{"formula": "an isolated pair of neutral Re and Ir atoms", "case": "lowest electronic state found, head-on collision, by centre-of-mass energy", "xc": "scalar-relativistic LDA", "remark": "not checked against measurements; lacks spin-orbit coupling, which matters here", "minimum interatomic separation R_min in a collision at 1 eV [Å]": 1.684, "minimum interatomic separation R_min in a collision at 3 eV [Å]": 1.648, "minimum interatomic separation R_min in a collision at 10 eV [Å]": 1.556, "minimum interatomic separation R_min in a collision at 30 eV [Å]": 1.413, "minimum interatomic separation R_min in a collision at 100 eV [Å]": 1.205}